DFT results

At the ωB97M-V/SMD//B3LYP-D4 level, Si–Si scission by HF2⁻(aq) at Si(OH)-Si in a Si(111) cluster model (corner site, H-terminated Si10 cage) (microsolvated by 3 extra waters, 1 mol/L etchant, associative route) (remark: this method missed its lab check; the change with temperature is unreliable) shows an activation free energy at 80 °C (largest rise from the reactants or any earlier minimum) of 85.3 kJ/mol and a log10 of the Eyring rate constant per bond (s⁻¹) at 80 °C and 1 M etchant of 0.3.
At the ωB97M-V/SMD//B3LYP-D4 level, the wet chemical oxidation of the Si-Si bond of Si(OH)3-SiH3 (Si cluster model) with aqueous H2O2 (stepwise oxidative pathway, 1 M etchant, 3 added explicit waters) (remark: this method missed its lab check; the change with temperature is unreliable) shows an activation free energy at 80 °C (largest rise from the reactants or any earlier minimum) of 115.8 kJ/mol and a log10 of the Eyring rate constant per bond (s⁻¹) at 80 °C and 1 M etchant of -4.3.
According to ωB97M-V/SMD//B3LYP-D4, the aqueous cleavage of the Si-C bond of SiF3-CH(SiH3)2 (a cluster model of SiC or SiCO) by HF (3 further explicit waters, etchant at 1 mol/L, associative path) (remark: this method missed its lab check; the change with temperature is unreliable) has an activation free energy at 80 °C (largest rise from the reactants or any earlier minimum) of 158.9 kJ/mol and a log10 of the Eyring rate constant per bond (s⁻¹) at 80 °C and 1 M etchant of -10.6.
According to ωB97M-V/SMD//B3LYP-D4, the reaction of the silicon oxynitride model cluster Si(OSiH3)2(NH2)-OSiH3 with aqueous OH⁻ to break the Si–O bond (microsolvated by 3 extra waters, 1 mol/L etchant, associative route) (remark: this method missed its lab check; the change with temperature is unreliable) has an activation free energy at 80 °C (largest rise from the reactants or any earlier minimum) of 56.9 kJ/mol and a log10 of the Eyring rate constant per bond (s⁻¹) at 80 °C and 1 M etchant of 4.5.
According to ωB97M-V/SMD//B3LYP-D4, H3PO4-induced Si–Si bond scission in the silicon model cluster SiH(SiH3)(OH)–SiH3 in the aqueous phase (with 3 extra water molecules treated explicitly, 1 mol L⁻¹ etchant, direct pathway involving no adduct) (remark: this method missed its lab check; the change with temperature is unreliable) has an activation free energy at 80 °C (largest rise from the reactants or any earlier minimum) of 119.4 kJ/mol, a log10 of the Eyring rate constant per bond (s⁻¹) at 80 °C and 1 M etchant of -4.8, an activation free energy at 160 °C (largest rise from the reactants or any earlier minimum) of 136.6 kJ/mol and a log10 of the Eyring rate constant per bond (s⁻¹) at 160 °C and 1 M etchant of -3.5.
According to ωB97M-V/SMD//B3LYP-D4, the aqueous cleavage of the Si-O bond of Si(OH)3-OH by H2O2 (keeping its O-O bond) (3 further explicit waters, etchant at 1 mol/L, associative path) (remark: this method missed its lab check; the change with temperature is unreliable) has an activation free energy at 80 °C (largest rise from the reactants or any earlier minimum) of 88.7 kJ/mol and a log10 of the Eyring rate constant per bond (s⁻¹) at 80 °C and 1 M etchant of -0.3.
At the ωB97M-V/SMD//B3LYP-D4 level, cleavage by OH⁻ in water of the Si–N bond of a corner Si(OH)-NH unit in the silicon nitride cage cluster Si4(NH)6 with its remaining corners capped by H (microsolvated by 3 extra waters, 1 mol/L etchant, associative route) (remark: this method missed its lab check; the change with temperature is unreliable; ωB97M-V's Si-N barriers are far below those from measured etch rates) shows an activation free energy at 80 °C (largest rise from the reactants or any earlier minimum) of 60.5 kJ/mol and a log10 of the Eyring rate constant per bond (s⁻¹) at 80 °C and 1 M etchant of 3.9.
At the ωB97M-V/SMD//B3LYP-D4 level, the aqueous oxidation of the Si-H bond of Si(SiH3)3-H (a cluster model of silicon) by H2O2 with NH3 (3 extra waters included explicitly, relative to the preassociated etchant at 1 M, multistep oxidation path) (remark: this method missed its lab check; the change with temperature is unreliable; probably too high, as this functional overestimates saddles with a long O-O bond) shows an activation free energy at 80 °C (largest rise from the reactants or any earlier minimum) of 138.1 kJ/mol and a base-10 logarithm of the per-bond Eyring rate in s⁻¹ at 80 °C and a pre-associated etchant concentration of 1 mol L⁻¹ of -7.6.
According to ωB97M-V/SMD//B3LYP-D4, the hydrolysis of the Si–C bond in Si(OH)3-CH2SiH3 (a cluster model of SiC or SiCO) by water in aqueous solution (no further explicit waters, etchant at 1 mol/L, direct path with no adduct) (remark: this method missed its lab check; the change with temperature is unreliable) has an activation free energy at 80 °C (largest rise from the reactants or any earlier minimum) of 211.9 kJ/mol, a log10 of the per-bond transition state theory rate in s⁻¹ at 80 °C in pure H2O of -18.5, an activation free energy at 160 °C (largest rise from the reactants or any earlier minimum) of 220.5 kJ/mol and a log10 of the per-bond transition state theory rate in s⁻¹ at 160 °C in pure H2O of -13.6.
According to ωB97M-V/SMD//B3LYP-D4, Si–N bond cleavage in Si(NHSiH3)3-NH2 (a silicon nitride cluster model) by HF2⁻ with NH4⁺ in aqueous solution (3 additional explicit water molecules, 1 M preassociated etchant, associative pathway) (remark: this method missed its lab check; the change with temperature is unreliable; ωB97M-V's Si-N barriers are far below those from measured etch rates) has an activation free energy at 80 °C (largest rise from the reactants or any earlier minimum) of 43.1 kJ/mol and a base-10 logarithm of the per-bond Eyring rate in s⁻¹ at 80 °C and a pre-associated etchant concentration of 1 mol L⁻¹ of 6.5.
At the ωB97M-V/SMD//B3LYP-D4 level, the aqueous cleavage of the Ge-S bond of GeH2(OH)-SGeH3 (a cluster model of GeS2) by HCl (3 further explicit waters, etchant at 1 mol/L, its parts already together, direct path with no adduct) (remark: this method missed its lab check; the change with temperature is unreliable) shows an activation free energy at 80 °C (largest rise from the reactants or any earlier minimum) of 69.6 kJ/mol and a base-10 logarithm of the per-bond Eyring rate in s⁻¹ at 80 °C and a pre-associated etchant concentration of 1 mol L⁻¹ of 2.6.
According to ωB97M-V/SMD//B3LYP-D4, the aqueous cleavage of the Ga-N bond of Ga(OH)2(H2O)-NHGa(OH)2(H2O) (a cluster model of GaN) by oxalic acid (3 additional explicit waters, etchant concentration 1 mol/L, via initial coordination of the entering group to the metal) (remark: this method missed its lab check; the change with temperature is unreliable; rough, as its top isn't a saddle; the metal has fewer neighbors than in many solids, so may react far more easily than its film; the metal may hold too few waters; ωB97M-V's barriers on metals are below measured ones; forms with a further bridge, which can be much lower, were left out) has an activation free energy at 80 °C (largest rise from the reactants or any earlier minimum) of 59.4 kJ/mol and a log10 of the Eyring rate constant per bond (s⁻¹) at 80 °C and 1 M etchant of 4.1.
At the ωB97M-V/SMD//B3LYP-D4 level, the aqueous cleavage of the Si-O bond of Si(OH)-O at a corner of the prism Si6O9, on the edge between its two triangles, whose other corners bear H (a cluster model of SiO2) by water (helped by H3PO4) (microsolvated by 3 extra waters, 1 mol/L etchant, associative route) (remark: this method missed its lab check; the change with temperature is unreliable) shows an activation free energy at 80 °C (largest rise from the reactants or any earlier minimum) of 115.7 kJ/mol, a log10 of the Eyring rate constant per bond (s⁻¹) at 80 °C and 1 M etchant of -4.2, an activation free energy at 160 °C (largest rise from the reactants or any earlier minimum) of 134.8 kJ/mol and a log10 of the Eyring rate constant per bond (s⁻¹) at 160 °C and 1 M etchant of -3.3.
At the ωB97M-V/SMD//B3LYP-D4 level, acidic Si–O hydrolysis (cluster: Si(CH3)2(OH)-OSi(OH)3, model for: low-k SiCOH, etchant: aq. H3O⁺) (microsolvated by 3 extra waters, 1 mol/L etchant, associative route) (remark: this method missed its lab check; the change with temperature is unreliable; probably too high, as the hydronium must stay beside the bond) shows an activation free energy at 80 °C (largest rise from the reactants or any earlier minimum) of 106.5 kJ/mol, a log10 of the Eyring rate constant per bond (s⁻¹) at 80 °C and 1 M etchant of -2.9, an activation free energy at 160 °C (largest rise from the reactants or any earlier minimum) of 122.8 kJ/mol and a log10 of the Eyring rate constant per bond (s⁻¹) at 160 °C and 1 M etchant of -1.9.
At the ωB97M-V/SMD//B3LYP-D4 level, In–Sb bond cleavage in InCl2(H2O)-SbH2 (a cluster model of InSb) by H3PO4 in aqueous solution (3 additional explicit waters, etchant concentration 1 mol/L, via initial coordination of the entering group to the metal) (remark: this method missed its lab check; the change with temperature is unreliable; the metal has fewer neighbors than in many solids, so may react far more easily than its film; the metal may hold too few waters; ωB97M-V's barriers on metals are below measured ones) shows an activation free energy at 80 °C (largest rise from the reactants or any earlier minimum) of 105.9 kJ/mol, a log10 of the Eyring rate constant per bond (s⁻¹) at 80 °C and 1 M etchant of -2.8, an activation free energy at 160 °C (largest rise from the reactants or any earlier minimum) of 124.1 kJ/mol and a log10 of the Eyring rate constant per bond (s⁻¹) at 160 °C and 1 M etchant of -2.0.
According to ωB97M-V/SMD//B3LYP-D4, Si nitride Si-N bond cleavage by F⁻ (Si(NH2)2F-NHSiH3 cluster, water as solvent) (no further explicit waters, etchant at 1 mol/L, associative path) (remark: this method missed its lab check; the change with temperature is unreliable; with so few waters the separated reactants lie too high, so the etchant seems too reactive; ωB97M-V's Si-N barriers are far below those from measured etch rates) has an activation free energy at 80 °C (largest rise from the reactants or any earlier minimum) of 126.3 kJ/mol and a log10 of the Eyring rate constant per bond (s⁻¹) at 80 °C and 1 M etchant of -5.8.
According to ωB97M-V/SMD//B3LYP-D4, the aqueous cleavage of the Si-O bond of Si(CH2Cl)(OH)2-OSiH3 (a cluster model of a low-k film or a silane's monolayer) by HF with H3O⁺ (3 additional explicit water molecules, 1 M preassociated etchant, associative pathway) (remark: this method missed its lab check; the change with temperature is unreliable) has an activation free energy at 80 °C (largest rise from the reactants or any earlier minimum) of 79.9 kJ/mol and a base-10 logarithm of the per-bond Eyring rate in s⁻¹ at 80 °C and a pre-associated etchant concentration of 1 mol L⁻¹ of 1.0.
At the ωB97M-V/SMD//B3LYP-D4 level, HF2⁻-mediated Ge–Si bond scission in the SiGe model cluster Ge(SiH3)F2-SiH3 in water (microsolvated by 3 extra waters, 1 mol/L etchant, associative route) (remark: this method missed its lab check; the change with temperature is unreliable; B3LYP-D4 and ωB97M-V disagree, so the saddle may be misplaced; ωB97M-V's barriers for Ge and SiGe are far above those from measured etch rates) shows an activation free energy at 80 °C (largest rise from the reactants or any earlier minimum) of 152.2 kJ/mol and a log10 of the Eyring rate constant per bond (s⁻¹) at 80 °C and 1 M etchant of -9.6.
At the ωB97M-V/SMD//B3LYP-D4 level, the cleavage of the Si–N bond of the silicon nitride cluster model SiF3-NHSiH3 by NH3 in aqueous solution (microsolvated by 3 extra waters, 1 mol/L etchant, associative route) (remark: this method missed its lab check; the change with temperature is unreliable; ωB97M-V's Si-N barriers are far below those from measured etch rates) shows an activation free energy at 80 °C (largest rise from the reactants or any earlier minimum) of 57.0 kJ/mol and a log10 of the Eyring rate constant per bond (s⁻¹) at 80 °C and 1 M etchant of 4.4.
According to ωB97M-V/SMD//B3LYP-D4, the Si–N scission of a water-solvated silicon nitride cluster (Si(NHSiH3)2F-NHSiH3) by H3PO4 in combination with the H3O⁺ cation (3 additional explicit water molecules, 1 M preassociated etchant, associative pathway) (remark: this method missed its lab check; the change with temperature is unreliable; ωB97M-V's Si-N barriers are far below those from measured etch rates) has an activation free energy at 80 °C (largest rise from the reactants or any earlier minimum) of 31.0 kJ/mol, a base-10 logarithm of the per-bond Eyring rate in s⁻¹ at 80 °C and a pre-associated etchant concentration of 1 mol L⁻¹ of 8.3, an activation free energy at 160 °C (largest rise from the reactants or any earlier minimum) of 46.0 kJ/mol and a base-10 logarithm of the per-bond Eyring rate in s⁻¹ at 160 °C and a pre-associated etchant concentration of 1 mol L⁻¹ of 7.4.
At the ωB97M-V/SMD//B3LYP-D4 level, Si–N bond cleavage by OH⁻ at Si(NH2)2-NH in the Si(NH2)2NH(SiH2NH)2 ring (silicon nitride cluster model) in aqueous solution (microsolvated by 3 extra waters, 1 mol/L etchant, associative route) (remark: this method missed its lab check; the change with temperature is unreliable; ωB97M-V's Si-N barriers are far below those from measured etch rates) shows an activation free energy at 80 °C (largest rise from the reactants or any earlier minimum) of 81.6 kJ/mol and a log10 of the Eyring rate constant per bond (s⁻¹) at 80 °C and 1 M etchant of 0.8.
At the ωB97M-V/SMD//B3LYP-D4 level, the aqueous cleavage of the Si-C bond of Si(OH)3-C≡CH (a cluster model of a low-k film, as made or after a plasma) by F⁻ (microsolvated by 3 extra waters, 1 mol/L etchant, associative route) (remark: this method missed its lab check; the change with temperature is unreliable; B3LYP-D4 and ωB97M-V disagree, so the saddle may be misplaced) shows an activation free energy at 80 °C (largest rise from the reactants or any earlier minimum) of 58.8 kJ/mol and a log10 of the Eyring rate constant per bond (s⁻¹) at 80 °C and 1 M etchant of 4.2.
According to ωB97M-V/SMD//B3LYP-D4, the aqueous cleavage of the Ge-H bond of GeH(GeH3)2-H (a cluster model of germanium) by F⁻ with NH4⁺ (3 further explicit waters, etchant at 1 mol/L, its parts already together, direct path with no adduct) (remark: this method missed its lab check; the change with temperature is unreliable; ωB97M-V's barriers for Ge and SiGe are far above those from measured etch rates) has an activation free energy at 80 °C (largest rise from the reactants or any earlier minimum) of 157.9 kJ/mol and a base-10 logarithm of the per-bond Eyring rate in s⁻¹ at 80 °C and a pre-associated etchant concentration of 1 mol L⁻¹ of -10.5.
At the ωB97M-V/SMD//B3LYP-D4 level, Si-H bond breaking by aqueous HF2⁻ etchant on silicon (Si(SiH3)2(OH)-H cluster model) (microsolvated by 3 extra waters, 1 mol/L etchant, associative route) (remark: this method missed its lab check; the change with temperature is unreliable) shows an activation free energy at 80 °C (largest rise from the reactants or any earlier minimum) of 61.4 kJ/mol and a log10 of the Eyring rate constant per bond (s⁻¹) at 80 °C and 1 M etchant of 3.8.